cyclo[C(CH3)(CHC(CH3)(O))OSi] adsorbed on Rh(100) was studied in rev-vdW-DF2, where its adsorbate O–Si bond length equals 1.69 angstrom.
A Ga atom (bonded to 5 O; 2.58 Å from the defect) at an O vacancy holding two H (charge +2; as one H on metal and a hydroxyl; the missing O was bonded to 1 In, 1 Ga and 1 Zn; nearest metals Ga at 2.1 Å, Zn at 2.2 Å, In at 2.7 Å, Ga at 2.8 Å and Zn at 3.1 Å) in amorphous 1:4:1 indium-gallium-zinc oxide was studied in HSE06 on r²SCAN geometries (remark: such values missed their lab check; a learned potential made the glass), where its gallium-71 quadrupolar coupling C_Q equals 11.7 MHz.